- an isolated pair of neutral Li and Na atoms, lowest electronic state found, positive if the Na end is positive: scalar-relativistic r2SCAN dipole moment (2 Å apart) 0.14 D, dipole moment (2.2 Å apart) 0.11 D, dipole moment (2.4 Å apart) 0.13 D
- wurtzite Ga0.75Sc0.25N with 2.08% Lu on the cation sublattice, zero external stress, single Ga35Sc12LuN48 SQS cell, lowest-lying free (unconstrained) switching path found, 48-f.u. cell: r2SCAN (remark: not checked against measurements) switching barrier 86.8 meV per formula unit
- the sixth transition state in the aqueous cleavage of the Si-N bond of Si(NH2)2(OH)-NHSiH3 (a cluster model of silicon nitride) by HF2⁻ with NH4⁺, 3 further explicit waters, etchant at 1 mol/L, its parts already together, associative path; at this point: Si-N breaks: ωB97M-V/SMD//B3LYP-D4 Si-N Wiberg bond order (bond to the leaving group) 0.17, intrinsic atomic orbital charge on the central Si 1.86 e, intrinsic atomic orbital charge on the leaving N -0.98 e
- a free-standing (101) film of 6 cation layers cut from rutile (P42/mnm) TiO2, in-plane lattice relaxed, with areas as cut, bare: r2SCAN+rVV10 (remark: not checked against measurements; the k-mesh can miss a band edge) electron affinity (from the bulk band edge, mean of both faces) 4.70 eV
- OH/H-terminated GaAs(110) (one OH on each top-layer Ga, one H on each top-layer As), C atom (in C3H9Si; bonded to 3 H and Si; one of 3 alike) of the adsorbed product of the step O-H* + SiMe3(NMe2) → O-SiMe3* + HNMe2, 0.74 nm⁻² coverage: PBEsol ΔSCF on r2SCAN+rVV10 geometries (remark: not checked against measurements; the surface is metastable, as it has a lower form; the product may have lower forms) core-level C 1s binding-energy shift (relative to C bonded to 3 H and Si in gaseous SiMe3(NMe2)) -1.15 eV
- polar orthorhombic (Pca21) HfO2 with Ca on 3.12% of the cation sites and compensating vacancies on 1.56% of the O sites, ε_biax = +3%, (001) film, one Hf31CaO63 SQS, monodomain, axes: 1 long, 3 along P (P = 0 in fluorite): r2SCAN+rVV10 (remark: not checked against measurements) piezoelectric constant d33,f of a clamped film (along its normal) -8.37 pm/V
- AlN, substitutional Cr on the Al site, lowest-energy structure taken separately for each charge: HSE06 (remark: not checked against measurements) relaxation volume (charge 0) 2.8 Å³, slope of the formation energy with tensile biaxial strain in the (001) plane (charge 0) -104 meV/%, slope of the formation energy with tensile strain under uniaxial stress along [100] (charge 0, minimum over orientations) -65 meV/%, slope of the formation energy with tensile strain under uniaxial stress along [100] (charge 0, maximum over orientations) -23 meV/%
- amorphous In-Ga-Zn oxide (In:Ga:Zn = 5:1:3), mean spectrum of 8 random O atoms, defect-free, quenched sample 4, 1 eV broadening, energy scale calibrated to ZnO's measured peak: r2SCAN with half a core hole (remark: not checked against measurements; a learned potential made the glass) peak cross-section of the O K-edge absorption (1st of 2 peaks) 0.96 Mb, peak cross-section of the O K-edge absorption (2nd of 2 peaks) 0.94 Mb
- FSG (SiOF) with 7 at.% F (modeled as Si36F8O68), one Xe atom, guest at the saddle point in one glass model's migration bottleneck, inside a ring with 11 Si and 11 O members, centred 2.09 Å from the nearest atom before gas insertion, tightest contact Xe to O 2.99 Å: r2SCAN+rVV10 (remark: the glass is a bond-switching model) harmonic wavenumber of the guest with the glass held still (highest mode) 130 cm-1, harmonic wavenumber of the guest with the glass held still (2nd highest mode) 80 cm-1
- gas-phase abstraction pathway from GeCl4 + CH3 to GeCl3 + CH3Cl: ωB97M-V//ωB97X-D3(BJ) Eckart tunneling factor at the highest transition state (100 °C) 1.2, Eckart tunneling factor at the highest transition state (200 °C) 1.1, Eckart tunneling factor at the highest transition state (300 °C) 1.1, Eckart tunneling factor at the highest transition state (400 °C) 1
- amorphous indium gallium zinc oxide with an atomic ratio of In:Ga:Zn = 5:1:6, O atom (of a hydroxyl; neighbours Zn at 2.12 Å (which has 4 O), Zn at 2.18 Å (4 O), In at 2.22 Å (5 O); H at 0.972 Å; 0.97 Å from the defect) at interstitial H (charge +1; as a hydroxyl; nearest metals Zn at 2.5 Å, Zn at 2.6 Å, In at 2.7 Å, In at 3.0 Å and Zn at 3.3 Å): r2SCAN (remark: such values missed their lab check; a learned potential made the glass) quadrupole coupling C_Q of ¹⁷O -5.94 MHz, field-gradient asymmetry η 0.48
- clean Mo(110), tricarbonyl(cycloheptatriene)molybdenum adsorbed on a full inhibitor layer of butanethiol (bound by BuSH → C4H9S* + ½ H2; 5.9 per nm²), less one molecule per cell,, surface cell area 1.54 nm²: transition-state theory on optB88-vdW//r2SCAN+rVV10 (remark: not checked against measurements; with estimated vibrations) Arrhenius activation energy of molecular desorption (250 °C) 0.79 eV, log10 of the rate constant of molecular desorption in s⁻¹ (150 °C) 8.5, log10 of the rate constant of molecular desorption in s⁻¹ (250 °C) 10.3, log10 of the rate constant of molecular desorption in s⁻¹ (350 °C) 11.5